Calculated properties

Compound & Space group & System & Method & Remark & Result & lab value \\
\hline
monoclinic CuGaGe$_2$P$_4$ & Pc, no. 7 & interstitial H ($\mathrm{H_{i}}$) & the study of a defect (r²SCAN+rVV10, against HSE06's band edges) & - & defect formation energy at mid-gap under the most favorable growth conditions 1.88 eV & - \\
tetragonal ScNiRh$_2$B & P4/mmm, no. 123 & - & DFT-r2SCAN & - & shear modulus μ 93 GPa; elastic modulus (E) 242 GPa & - \\
monoclinic VWNi$_2$B$_2$ & Cm, no. 8 & - & DFT-r2SCAN & - & atomic volume 9.9 Å³/atom & - \\
Ir19Al14Si28 & I4/mmm & - & DFT-r2SCAN & - & atomic volume 15.0 Å³/atom & - \\
orthorhombic Rb$_2$Cd$_2$BrCl$_5$ & Pmc2$_1$, no. 26 & - & DFT-HSE06 & - & computed E$_g$ (direct) 3.36 eV; computed band-gap energy (incl. SOC) 3.33 eV & - \\
trigonal Sb$_5$AsTe$_3$ & P3m1, no. 156 & - & r²SCAN+rVV10 & - & heat of formation -0.06 eV per atom & - \\
tetragonal Cr$_3$Os$_2$Ag$_2$(001) surface & I4/mmm, no. 139 & - & DFT-r2SCAN & - & work function Φ 4.07 eV & - \\
cubic MgSc$_2$O$_4$ & Fd$\bar{3}$m, no. 227 & - & r²SCAN+rVV10 & - & theoretical density 3.57 g/cm³; E$_{compound}$ − E$_{competing}$ phases 53 meV atom⁻¹; cohesive energy (E$_{coh}$) 6.69 eV per atom & - \\
tetragonal H$_2$SiCO(410) surface & P4/m, no. 83 & - & r²SCAN+rVV10 & - & surface energy 0.12 J m⁻² & - \\
monoclinic RbHfAsSe & P2$_1$/m, no. 11 & - & DFT-r2SCAN & - & atomic volume 27.3 Å³/atom & - \\
tetragonal Li$_2$Pd$_2$Be & I4/mmm, no. 139 & - & DFT-r2SCAN & - & magnetization M 0.00 μB per atom & - \\
orthorhombic terbium(III) selenide & Fddd, no. 70 & - & DFT-r2SCAN & - & heat of formation -2.20 eV per atom & - \\
orthorhombic Sr$_2$SnTe$_4$ & Ama2, no. 40 & - & r²SCAN+rVV10 & - & theoretical density 5.17 g/cm³; E$_{compound}$ − E$_{competing}$ phases 48 meV atom⁻¹; cohesive energy (E$_{coh}$) 3.68 eV per atom & - \\
tetragonal Cu$_2$ZrO$_4$ & I4$_1$/a, no. 88 & - & r²SCAN+U & - & magnetization M 0.00 μB per atom & - \\
triclinic Re$_{23}$OsAl$_{24}$Si$_{24}$H & P1, no. 1 & NSP calculation & DFT-r2SCAN & - & atomic volume 13.3 Å³/atom & - \\
tetragonal magnesium orthotitanate(001) surface & P4$_1$22, no. 91 & - & DFT-PBEsol & - & surface energy 1.10 J m⁻² & - \\
PrTiO3 & Pnma & - & DFT-r2SCAN & 4f moments left out; the magnetic order is undecided & maximum magnetic moment on an individual atom 0.60 μB; μ_0M_s 0.00 T; energy gain of the FM state over the most stable alternative spin configuration -2 meV per magnetic atom & PrTiO3 (phase not stated): ordered moment = 1.35 μB (for Pr, 7 K, neutron diffraction), saturation moment per atom = 0.1 μB (4.2 K, net moment of non-collinear magnetic structure, magnetization) \\
trigonal CaMgS$_2$ & P3m1, no. 156 & - & r²SCAN+rVV10 & - & effective hole mass m$_h$* along the direction of smallest mass 1.82 m₀; maximum eigenvalue of the hole effective-mass tensor 7.38 m₀; magnitude of the exchange splitting of the valence band edge 0.00 eV; separation ΔE between the top valence band and the next lower band at the hole band edge 0.00 eV & - \\
Sm3Ni3Sb4 & I-43d & - & DFT-r2SCAN & - & lowest antisite pair formation energy 3.28 eV & - \\
Li2TaVO6 & R3 & - & DFT-HSE06 & - & computed electronic band gap 3.88 eV & - \\
LiCu6O8 & Fm-3m & (111) surface, slab: large & DFT-r2SCAN & - & r²SCAN adsorption energy of OH 0.89 eV; r²SCAN adsorption energy of H$_2$O -0.52 eV; OH adsorption energy minus H$_2$O adsorption energy with the r2SCAN meta-GGA functional 1.41 eV & - \\
hexagonal La$_3$Sb$_2$Te$_3$ & P6$_3$/mcm, no. 193 & - & DFT-PBEsol & - & shear modulus μ 20 GPa; elastic modulus (E) 53 GPa & - \\
triclinic Pb$_2$MgZn$_7$Sn$_2$O$_8$ & P1, no. 1 & NSP calculation & r²SCAN+rVV10 & - & atomic volume 15.4 Å³/atom & - \\
orthorhombic CeSiO & Cmcm, no. 63 & - & DFT-r2SCAN & - & bulk modulus B 65 GPa & - \\